Simulation summary

According to r2SCAN, pseudowollastonite-type SrGeO3 (space group C2/c) has an enthalpy of formation of -2.52 eV/atom.